- Ru4Fe2Ti3Si3 in Imm2: SevenNet-l3i5 (machine-learned potential) formation energy -0.8 eV/atom
- Ni6FeMn in P4/mmm, substitutional Pd on the Ni site (next to 2 Fe, 2 Mn and 8 Ni), 1 in 24: GGA-PBEsol density of states within about 0.4 eV of the Fermi level 0.857 states/eV per atom, spin polarisation near the Fermi level -16.80 %, net spin moment of the cell 38.86 μB, largest spin moment on one atom 3.263 μB
- W2S2SeTe in P3m1: r2SCAN+rVV10 computed gap between filled and empty levels 0.051 eV
- CoRhCaP2 in I-4m2, neutral antisite Rh on the Co sublattice, 25-atom cell: GGA-PBEsol density of states within about 0.4 eV of the Fermi level 0.587 states/eV per atom, spin polarisation near the Fermi level 4.00 %, net spin moment of the cell 2.301 μB, largest spin moment on one atom 0.442 μB
- CoZrGe in Pnma, (010) face, 9.7 Å film: GGA-PBEsol density of states within about 0.2 eV of the Fermi level 0.877 states/eV per atom
- copper zinc tin sulphide (Cu2ZnSnS4) in I-4, substitutional Re on the Cu site (site 2 of 2), 1 in 8: GGA-PBEsol substitution energy 3.1 eV
- fluorite-type Sn2Pt, (110) face, 6.8 Å film: HSE12s+SOC (remark: doubtful: it includes the strain energy of another functional's geometry) surface energy 0.8 J/m2
- AlCoFe4 in P4/mmm, (101) face, 10.7 Å film: BEEF-vdW (remark: doubtful: it includes the strain energy of another functional's geometry) surface energy 2.3 J/m2